First-principles data

monoclinic HfO2 (P21/c), S_O–Nb_Hf pair, most stable geometry for each charge state
functional: DD-r2SCAN
remark: its two charges lie on unlike sites or axes; not checked against measurements
donor level (1+/0) above E_v: 4.03 eV
pressure coefficient of the (+1/0) transition level relative to the valence band maximum: 19 meV/GPa
pressure coefficient of E_C − ε(+1/0): -11 meV/GPa

4H-SiC, Hg_Si, 4H polytype, charge +1, spin 3/2, on the hexagonal site of Si, about C3v symmetry, nucleus: C with 4 Si at 1.88 to 1.89 Å, 2.88 Å from the atom with the most spin, mean of 6 alike
functional: r2SCAN on HSE06 geometries
remark: in a test radical the isotropic part was over 25% off the all-electron value
¹³C isotropic hyperfine parameter a_iso: 4.53 MHz
anisotropic ¹³C HFC A_aniso (A∥ = A_iso + 2A_aniso): 1.65 MHz

cubic BN (F-43m) with S on 3.12% of the N sites (2.7×10²¹ cm⁻³), periodic array of neutral dopants, at the undoped r2SCAN lattice, no spin-orbit coupling
functional: LAK on r2SCAN geometries
remark: not checked against measurements
center of the conduction-band S d level relative to the valence band edge: 7.37 eV
S d-band minimum in the conduction band (relative to E_V): 7.15 eV
upper edge of the sulfur d resonance in the conduction band with respect to the valence-band maximum: 7.55 eV
fractional occupation of the S d level in the conduction band: 0.0 %
S character of the S d level in the conduction band: 29 %

the reaction 4 Al(CH3CH(CH2)CH3)3(g) + Cu(acac)2(g) → CuAl2(s) + 2 Al(CH3CH(CH2)CH3)2(acac)(g) + 4 CH3CH(CH3)CH3(g) + 4 CH3C(CH2)CH3(g), acac: acetylacetonate
functional: ωB97M-V with measured sublimation enthalpies and rev-vdW-DF2's formation energy of the solid
remark: this method missed its lab check
ΔH_r at 298 K: -5.23 eV

ZB GaAs, H_i–As_Ga pair, charge +1, C3v symmetry, local vibrational mode: the highest of 2, mainly a stretch of As-H
functional: HSE06 at r2SCAN's lattice
harmonic frequency calculated in the 64-atom host supercell with one k-point: 2079 1/cm

amorphous oxide with a metal composition of In:Ga:Zn = 1:4:1, Ga atom (neighbours O at 1.82, 1.86, 1.91 and 1.94 Å; nearest metal Ga at 3.03 Å; 3.27 Å from the defect) at interstitial H (charge +1; as a hydroxyl; nearest metals Ga at 2.4 Å, Ga at 2.4 Å, Ga at 2.8 Å, Zn at 2.9 Å and Ga at 3.0 Å)
functional: DFT (r2SCAN)
remark: not checked against measurements; a learned potential made the glass; without the cell's charged background, about 0.2 eV higher per unit of positive charge; with the core hole its sign may differ
ΔE_B(Ga 1s, initial state) with respect to the pristine-film Ga average: 0.68 eV
change in the atom's initial-state Ga 1s binding energy on introducing the defect: 0.20 eV

wurtzite ZnO (P63mc), Ga_Zn–Cu_Zn pair, most stable geometry for each charge state
functional: DD-r2SCAN
remark: not checked against measurements
P_min (q = 0), lowest principal value of the elastic dipole tensor P_ij (P > 0 for expansion): 0.1 eV
P_2 (q = 0), elastic dipole tensor eigenvalue with P_1 ≤ P_2 ≤ P_3 (positive for expansion): 0.7 eV
elastic dipole tensor, max. principal value (q = 0, > 0 for expansion): 1.7 eV

OH⁻(aq) with N(CH3)4⁺(aq) cleaving the Si-Si bond of SiH2-Si on an edge of a ten-atom silicon cluster capped with H modelling a (100) surface, associative mechanism, 3 additional explicit waters, preformed etchant complex at 1 mol/L
functional: ωB97M-V/SMD//B3LYP-D4
remark: this method missed its lab check
electronic part (gas phase) of the Gibbs activation barrier at 25 °C: -94.4 kJ mol⁻¹
continuum solvation component of the Gibbs free energy barrier at 25 °C: 64.5 kJ mol⁻¹
contribution of the zero-point energy change to the free energy of activation at 25 °C: 9.7 kJ mol⁻¹
thermal enthalpy contribution to ΔG‡ at 25 °C: -1.1 kJ mol⁻¹
−TΔS contribution to ΔG‡ at 25 °C: 58.9 kJ mol⁻¹

an O vacancy near the interface of Al2O3 on As-terminated In0.5Ga0.5As(001), 3.6 Å into the amorphous Al2O3 from interface 2, the lower As-terminated (001) face of In0.5Ga0.5As against Al2O3, at a site bonded to 3 Al, Fermi level at the VBM of In0.5Ga0.5As, against O2 molecules
functional: hybrid DFT (HSE06)
remark: one site in one model; includes a wider rearrangement of the stack; not checked against measurements
formation energy (q = +1): 6.24 eV

gas-phase dissociative ionization e⁻ + MoCp(OH)2 → Mo(OH)2 + Cp⁺ + 2 e⁻
functional: CCSD(T)//ωB97X-D3(BJ)
remark: not checked against measurements; a large triples correction; a ground state's spin is unsure
thermodynamic energy threshold E_thr at 0 K: 12.06 eV

five-coordinate site of GaF3(01-12), ligand transfer F* + B(CH3)3 → CH3* + BF(CH3)2, which hands CH3 to a top Ga atom (originally bonded to 5 F), 2.01 nm^2 surface supercell
functional: HSE06-D3(BJ)//r2SCAN+rVV10
remark: not checked against measurements
energy of the deepest minimum found relative to the separated reactants: -1.32 eV
reaction energy from the strongest-bound state located to the separated products: 1.28 eV

amorphous indium gallium oxide with an atomic In:Ga ratio of 1:2, O atom (bonded to 3 In and 1 Ga; 2.61 Å from the defect) at an O vacancy holding one H (charge -1; as H on metal; the missing O was bonded to 2 Ga; nearest metals Ga at 1.4 Å, Ga at 1.7 Å, Ga at 2.6 Å, In at 2.9 Å and In at 3.5 Å)
functional: LAK on r2SCAN geometries
remark: such values missed their lab check; a learned potential made the glass; metals trap two of the electrons, and in HSE06 such forms are almost never as stable as charge +1
¹⁷O NMR quadrupolar coupling parameter C_Q: 3.36 MHz

ordered Hf0.5Zr0.5O2 (Pc), Ta_Hf–Sc_Hf pair, polar orthorhombic phase, Hf and Zr in alternate (001) planes, charge 0, atom: Sc with 7 O at 2.06 to 2.42 Å, part of the defect
functional: r2SCAN ΔSCF
remark: such values missed their lab check, which had only other elements
Sc 2p core-level binding energy shift relative to substitutional Sc on the Hf site in charge state -1: 0.16 eV
initial-state contribution to the Sc 2p core-level shift relative to substitutional Sc on the Hf site in charge state -1: 0.14 eV
Sc 2p XPS shift due to final-state effects (referenced to scandium substituting for hafnium in the -1 charge state): 0.02 eV

single F atom inserted into amorphous Ru72B28, averaged over the simulated samples, no tunneling contribution
functional: r2SCAN + harmonic transition-state theory
remark: not checked against measurements; a most stable site has a host atom moved to another place, and a lower one may have been missed; a site's energy may be too low, if the glass itself settled; for H in metallic glasses such barriers are mostly above the measured ones; a learned potential made the glass; may be off by several orders of magnitude
diffusion coefficient at 25 °C as log₁₀(D/(m²/s)): -45.4
diffusion coefficient at 100 °C as log₁₀(D/(m²/s)): -37.7
diffusion coefficient at 400 °C as log₁₀(D/(m²/s)): -24.0

amorphous oxide with a metal composition of In:Ga:Zn = 2:1:2, metal atom (of those within 4 Å) whose 1s level changes most at an O vacancy (charge +2)
functional: LAK on r2SCAN geometries
remark: such values missed their lab check, which had only other elements; a learned potential made the glass; some sites include a lasting rearrangement of the glass
absolute value of C_Q(¹¹⁵In), averaged over the 3 sites with 6-fold oxygen coordination: 226 MHz

diamond cubic Si (Fd-3m), Pt on Si's site next to S on Si's site, charge -2
functional: DFT (r2SCAN)
remark: such values missed their lab check; one k-point can split like atoms by about 0.3 eV; the frozen core may make Si's shifts 10 to 20% too large
initial-state Si 2p core-level binding energy shift relative to the pristine crystal for an atom 1.7 Å from the defect center: -0.37 eV
Si 2p binding-energy shift from the defect-free crystal in the initial-state approximation (average of 2 atoms 2.2 Å from the defect center): -0.33 eV
initial-state Si 2p ΔBE referenced to the defect-free host (1 atom, distance to defect center 3.5 Å, algebraic minimum over 2 nonequivalent sites at that distance): -0.70 eV
initial-state Si 2p core-level shift (CLS, binding-energy scale) from pristine bulk for one atom in the shell 3.5 Å from the defect center, higher in value of the shell's 2 site classes: -0.35 eV
initial-state Si 2p ΔBE referenced to the defect-free host (1 atom, distance to defect center 3.6 Å, algebraic minimum over 2 nonequivalent sites at that distance): -0.68 eV
initial-state Si 2p core-level shift (CLS, binding-energy scale) from pristine bulk for one atom in the shell 3.6 Å from the defect center, higher in value of the shell's 2 site classes: -0.33 eV

amorphous SiO2 surface carrying 4.1 × 10¹⁴ OH/cm², those unreacted O-H bonds that were held in place (2 per cell) around the step O-H* + O-Si(nPr)Cl2* → (O)2Si(nPr)Cl* + HCl (earlier: Si(nPr)Cl3 binds at O-H and loses Cl as HCl), supercell cross-section 1.5 nm²
functional: finite-field PBEsol
remark: not checked against measurements; one small patch, and a learned potential made the glass; each bond is taken as a local mode
pre-reaction IR intensity summed over their stretching modes, with the field perpendicular to the surface: 15 km/mol

bare Ru(0001), surface Ru atom (bonded to 9 Ru, and to 2 C of the adsorbate; 0.1 Å above the adsorbate-free surface's top heavy atom) beside intact adsorbed Mo(C6H6)2, coverage 0.99 per nm²
functional: r2SCAN ΔSCF on r2SCAN+rVV10 geometries
remark: its lab check passed, but had no case like this; partly dissociated, with a bond stretched by over 18%; at best metastable, as a reacted form is lower
Ru 3d5/2 BE (vs. E_F, one-point calibration to experiment): 279.71 eV
Ru 3d5/2 binding energy shift relative to the substrate peak: -0.29 eV
Ru 3d5/2 core-level shift excluding final-state screening, relative to the same line of the substrate: -0.28 eV
screening component of the substrate-referenced ruthenium 3d5/2 binding-energy shift: -0.01 eV

gaseous RhI(CO)2, name: dicarbonyliodorhodium
functional: binary-encounter-Bethe (BEB) theory on G0W0 levels//ωB97X-D3(BJ)
remark: not checked against measurements
total electron ionization cross section at 10 eV: 0.476 Å²
total electron ionization cross section at 12 eV: 1.89 Å²
total electron ionization cross section at 15 eV: 4.20 Å²
total electron ionization cross section at 20 eV: 7.56 Å²
total electron ionization cross section at 30 eV: 12.6 Å²
total electron ionization cross section at 50 eV: 16.4 Å²

sinoite (Si2N2O), P_Si–B_Si pair, charge +1, spin 1/2, about C1 symmetry, nucleus: P with 1 O at 1.56 Å and 3 N at 1.63 to 1.66 Å, part of the defect, 4.17 Å from the atom with the most spin
functional: PBEsol on HSE06 geometries
remark: not fully relaxed
N↑ − N↓ in the atom's Voronoi cell: 0.001 electrons

SiO2 layer on the 4H-SiC(1-100) surface, Si atom (bonded to 3 C at 1.87 to 1.93 Å and 1 Si at 2.51 Å; 1.9 Å from the defect's centre; 5.4 Å into the 4H-SiC from the interface) at a C vacancy (charge -2; 5.6 Å into the 4H-SiC from the interface) in a stack
functional: PBEsol ΔSCF on HSE06 geometries
remark: atoms' shifts narrowly missed their lab check; one small model of the interface; the frozen core made Si's shifts 12% too large in test molecules
Si 2p core-level shift relative to the mean binding energy inside defect-free 4H-SiC: -1.71 eV
initial-state component of the Si 2p binding-energy shift, referenced to the average peak position inside pristine 4H-SiC: -1.39 eV
final-state contribution to the Si 2p core-level shift relative to the mean line inside defect-free 4H-SiC: -0.32 eV

one Y atom adsorbed on θ-TaN(0001) with NH occupying every site of the next N layer
functional: r2SCAN+rVV10
remark: this method missed its lab check on barriers; it has partly or wholly broken a bond of the surface; the program warned about an electronic state; the slab's magnetism may be an artefact; an idealized termination
adatom migration barrier for hopping in the most favourable direction: 1.626 eV

Si3H8* scission to SiH3SiH2SiH2* + H* over Ni-terminated δ-phase Ni2Si (100) (lattice axes b < a < c) carrying 5.7 preadsorbed CO per nm², cell cross-section 1.05 nm^2
functional: harmonic transition-state theory on rev-vdW-DF2
remark: this method missed its lab check on clean surfaces' barriers; the layer rearranges into a higher form than its reference, and a lower one may exist; it may split as it lands
log10 of the forward rate constant in s⁻¹ at 200 °C: 12.6
log10 of the forward rate constant in s⁻¹ at 300 °C: 12.7
log10 of the forward rate constant in s⁻¹ at 400 °C: 12.7

single Ti atom adsorbed at a close-packed step of V(110)
functional: DFT-PBEsol
remark: the same calculation in r2SCAN+rVV10 missed its lab check on metal adatoms
ΔE_ads at the bottom of the step, from the free atom (negative for exothermic adsorption): -6.145 eV